DFT results

## Ba2HgO3 (space group C2/c)
DFT (PBEsol) results
energy of formation: -1.9 eV per atom

## RuPtAg$_{2}$Al$_{8}$ (space group C2)
r2SCAN meta-GGA results
remark: doubtful: it includes the strain energy of another functional's geometry
energy of formation: -0.2 eV per atom

## Cu2Cl3 (space group R-3c)
DFT-LDA results
energy of formation: -0.6 eV per atom

## CrNi$_{2}$B$_{3}$ (space group Amm2)
MACE-MPA-0 (machine-learned potential) results
energy of formation: -0.3 eV per atom

## PdNiGeSi (space group Pm)
DFT (PBEsol) results
energy of formation: -0.5 eV per atom

## ordered PbTe$_{0.5}$Se$_{0.5}$ (space group P4/mmm)
PET-MAD-S 1.6 (machine-learned potential) results
remark: doubtful: it includes the strain energy of another functional's geometry
energy of formation: -0.6 eV per atom

## PdPtCu$_{6}$ (space group Fm-3m)
vdW-DF-cx results
energy of formation: -0.1 eV per atom

## AlB$_{5}$N$_{6}$ (space group P3m1)
rev-vdW-DF2 results
remark: doubtful: it includes the strain energy of another functional's geometry
energy of formation: -0.9 eV per atom